hydroxylated α-Al$_2$O$_3$(0001) surface with 15.3 bridging OH groups per nm², Al atom (in CH4AlO; bonded to O and C, and to 2 O of the surface) of the adsorbed product of the step O-AlMe2* + H2O → O-AlMe(OH)* + CH4 (earlier: AlMe3 monomer binds at O-H and loses Me as CH4), areal coverage of 0.73 per square nanometer by r2SCAN ΔSCF on r2SCAN+rVV10 geometries (remark: not checked against measurements; the product may have lower forms) → core-level shift (CLS) of Al 2p3/2 relative to aluminum coordinated to 3 C in the free AlMe3 molecule -2.01 eV, initial-state part of the Al 2p3/2 shift (relative to Al bonded to 3 C in gaseous AlMe3) -1.16 eV, final-state (screening) part of the Al 2p3/2 shift (relative to Al bonded to 3 C in gaseous AlMe3) -0.85 eV
amorphous SiO$_2$ with 4.1 OH per 100 Å² of surface, MoO2Cl2 adsorbed on a full inhibitor layer of 1,3-diisopropylimidazol-2-ylidene (bound by IiPr + H* → C9H17N2*; 0.7 per nm²), 1.45 nm² supercell by transition-state theory on optB88-vdW//r2SCAN+rVV10 (remark: not checked against measurements; one patch of a glass that a learned potential made; the slab has a lower form; with estimated vibrations) → activation energy for molecular desorption from the Arrhenius equation at 400 °C 1.37 eV, base-10 logarithm of the rate constant for desorption of the intact molecule in s⁻¹ at 250 °C 4.1, base-10 logarithm of the rate constant for desorption of the intact molecule in s⁻¹ at 400 °C 7.1, base-10 logarithm of the rate constant for desorption of the intact molecule in s⁻¹ at 550 °C 8.9
hydroxylated monoclinic HfO$_2$ (001) surface with 7.6 bridging OH/nm², after uptake of 1.9 HCl/nm², removal of one surface atom as H2O(g), 1.05 nm² surface cell by r2SCAN+rVV10 (remark: not checked against measurements; an upper bound) → energy required for removal at the least strongly held site found, any ligands being taken from the surface 1.98 eV
gaseous Nb(OEt)⁺, quartet, cation of: ethoxoniobium by ωB97X-D3(BJ) → Hirshfeld atomic charge of Nb 0.92 e, net Hirshfeld charge on the ethoxide ligand 0.08 e, Hirshfeld spin population on the Nb atom 3.00, Hirshfeld spin population ρ$_s$(OEt) 0.00
Pd (Fm$\bar{3}$m), In solute atom at the (111) surface, In adsorbed at a threefold hcp site on the terrace, one every 8.2 Å along the step direction, unreconstructed (332) vicinal with 12.7 Å wide terraces and close-packed type-B steps (triangular microfacets) by PBEsol (remark: converged only to about 0.04 eV) → ΔΦ relative to the clean surface -0.40 eV
glassy InGaZnO$_4$, Ga atom (bonded to 5 O; 3.42 Å from the defect) at an O vacancy (charge +2; the missing O was bonded to 3 In and 1 Zn; nearest metals In at 2.2 Å, In at 2.4 Å, Zn at 2.5 Å, In at 2.5 Å and Zn at 3.1 Å) by r2SCAN (remark: such values missed their lab check; a learned potential made the glass) → ⁷¹Ga C_Q -22.7 MHz, electric field gradient asymmetry parameter 0.50
bare W(110) slab, reaction Mo(PhEt)2 → C16H19Mo* + H* (by C-H scission; Mo(PhEt)2 = bis(ethylbenzene)molybdenum) at a full inhibitor layer of (dimethylamino)trimethylsilane (bound by SiMe3(NMe2) → SiC5H14N* + ½ H2; 2.0 per nm²), 1.48 nm² supercell by r2SCAN+rVV10 (remark: not checked against measurements; a structure isn't fully relaxed; an unconfirmed saddle; other bonds change too; the inhibitors move aside, over an unknown barrier) → transition-state energy relative to the separated reactants 0.41 eV, ΔE$_{TS}$, inhibited minus uninhibited surface, each at its best site 4.32 eV
amorphous In-Ga-Zn oxide (In:Ga:Zn = 2:1:2), O atom (bonded to 1 In, 1 Ga and 1 Zn; 2.89 Å from the defect) at an O vacancy (charge 0; the missing O was bonded to 1 In, 1 Ga and 2 Zn; nearest metals Zn at 1.6 Å, Ga at 1.8 Å, Zn at 1.8 Å, In at 2.9 Å and Zn at 3.4 Å) by LAK on r2SCAN geometries (remark: such values missed their lab check; a learned potential made the glass) → electric quadrupole coupling constant C_Q of the O-17 nucleus 4.53 MHz
Rh/Rh(111), single adatom at an A-type step with alternating Rh and Ta edge atoms by RPBE (remark: the added element's arrangement is assumed) → adsorption energy difference between the foot of the step and the terrace (step minus terrace, negative if the step is favored) -1.367 eV
Ge (P63/mmc), Zr on Ge's site at the I3 (T2) stacking fault on (0001), charge 0 by r2SCAN (VASP) → relaxation volume at a bulk-like site far from the fault plane 5.3 Å³
wurtzite AlN (P6$_3$mc), C at the N position, net magnetization 1 μB (q = 0), 0 μB (q = -1) by DD-r2SCAN (remark: this level is far from its measurements) → (0/−) level relative to the valence band maximum 2.23 eV, (0/−) level's depth below the conduction band minimum 4.42 eV
sinoite (Si$_2$N$_2$O), defect pair of F at the O position and P at the Si position, in the q = 0 charge state by r2SCAN (remark: such values missed their lab check; the frozen core may make Si's shifts 10 to 20% too large) → initial-state ΔBE(Si 2p) vs. defect-free crystal (single atom at r = 5.3 Å from defect center) -0.12 eV
diamond cubic Si, defect pair of substitutional Au and substitutional N, charge +1, Cs symmetry, local vibrational mode: the highest of 2 by HSE06 at r2SCAN's lattice → vibrational wavenumber in the harmonic approximation using a cell with 64 sites and a single k point 656 cm^-1
atomic carbon adsorbed on the Al–Sc-terminated (111) surface of Al$_3$Sc, carbon coverage of 1.1 nm⁻², most stable position by RPBE on rescaled rev-vdW-DF2 geometries (remark: the same calculation in rev-vdW-DF2 missed its lab check on pure metals) → E$_{ad}$ for CH$_4$(g) → C(ad) + 2 H$_2$(g) (E$_{ad}$ < 0 exothermic) 2.24 eV
gas-phase addition of CH$_3$OH to MoO$_2$I$_2$ to form MoO(CH$_3$O)(OH)I$_2$ by ωB97X-D3(BJ) → r(H···O) in the product (cleaved bond) 4.15 Å, BO_Mayer(H–O) of the broken bond in the product 0.00, newly formed Mo–O bond distance in the product 1.83 Å, Mo-O Mayer BO (bond formed, product) 1.10, newly formed H–O bond distance in the product 0.96 Å, H-O Mayer BO (bond formed, product) 0.94
Ir(111)-(2×2) with 0.25 ML of O in fcc sites, C atom (bonded to 3 H and N; one of 2 alike) of intact adsorbed HNMe2, areal coverage of 0.98 per square nanometer by RPBE ΔSCF on r2SCAN+rVV10 geometries (remark: not checked against measurements) → core-level C 1s binding-energy shift (relative to C bonded to 3 H and N in gaseous HNMe2, after adding the adsorbate-free surface's work function) -0.60 eV
Sn$_2$Ru (I4/mcm), r2SCAN lattice parameters and atomic positions by HSE06 → average Fermi velocity 8.25 ×10⁵ m/s
Σ27 (115)[1-10] symmetric tilt grain boundary in CsCl-type IrAl by PBEsol + Landauer transport (remark: the same calculation in r2SCAN missed its lab check on pure metals' clean boundaries) → area-normalized resistance 9.35 fΩ m², mean reflection coefficient for electrons 75.8 %, Landauer conductance per unit area 0.08102 ×10¹⁵ S/m²
Mo(110) (clean surface), surface Mo atom (bonded to H and 10 Mo, and to Si of the adsorbate; level with the adsorbate-free surface's top heavy atom; one of 2 alike) beside reacted SiH2 (split into SiH (on Mo) and H (on Mo)), areal coverage of 0.89 per square nanometer by r2SCAN on r2SCAN+rVV10 geometries (remark: other products may be lower) → ground-state Bader charge of Mo 0.13 e, final-state Bader charge of Mo, including the core-hole charge -0.35 e, range (max − min) of Mo 3d5/2 shifts over like atoms in the initial-state approximation 0.25 eV
Ru(0001) (clean surface), surface Ru atom (bonded to 9 Ru, and to C and Ru of the adsorbate; level with the adsorbate-free surface's top heavy atom) beside reacted Ru(EtCp)2 (split into C14H16Ru (on Ru) and 2 × H (on Ru)), areal coverage of 0.99 per square nanometer by r2SCAN ΔSCF on r2SCAN+rVV10 geometries (remark: its lab check passed, but had no case like this; other products may be lower) → Ru 3d5/2 core-level binding energy relative to E$_F$ (calibrated against one experimental peak) 279.66 eV, ΔE$_B$(Ru 3d5/2) relative to the substrate line -0.33 eV, Ru 3d5/2 BE shift from the substrate line (initial-state part only) -0.26 eV, ΔBE_final(Ru 3d5/2) vs. substrate peak -0.07 eV
gas-phase dissociative electron attachment e⁻ + Ga(NMe3) → Ga⁻ + NMe3 by B2GP-PLYP-D3(BJ)//ωB97X-D3(BJ) (remark: not checked against measurements; an atom's spin-orbit lowering may be too small) → 0 K thermochemical threshold energy 0.39 eV
glassy Ga$_2$O$_3$, Ga atom (bonded to 4 O; to 5 O without the defect; 3.61 Å from the defect) at an O vacancy holding two H (charge 0; as two H on metals; the missing O was bonded to 3 Ga; nearest metals Ga at 1.8 Å, Ga at 1.8 Å, Ga at 2.5 Å, Ga at 3.1 Å and Ga at 3.5 Å) by r2SCAN (remark: not checked against measurements; a learned potential made the glass; with the core hole its sign may differ) → Ga 1s BE shift (initial state only) vs. mean Ga BE of the defect-free film -0.13 eV, initial-state Ga 1s core-level binding energy shift relative to the same atom in the defect-free structure -0.03 eV
monoclinic P21/c Hf$_{0.5}$Zr$_{0.5}$O$_2$ with 18.8% cation-site Tm doping and 4.69% of O sites vacant for charge compensation, fully relaxed, single Hf$_{13}$Zr$_{13}$Tm$_6$O$_{61}$ SQS by PBEsol → tr(ε^S)/3 (static, relative) 18.2, smallest eigenvalue of the static ε$_r$ tensor at zero strain change 16.0, middle principal static relative permittivity at fixed strain 18.7, greatest principal value of the static relative permittivity tensor at zero strain change 19.8
bare Cu(111) slab, bis(ethylcyclopentadienyl)ruthenium adsorbed on a full inhibitor layer of aniline (bound by aniline → C6H6N* + ½ H2; 5.4 per nm²), less one molecule per cell,, at a gas pressure of 10 Pa, in a 1.48 nm² simulation cell by transition-state theory on r2SCAN+rVV10 (remark: not checked against measurements; with estimated vibrations) → log10 of the equilibrium fractional coverage by the intact molecule at 250 °C, ignoring reactions -8.7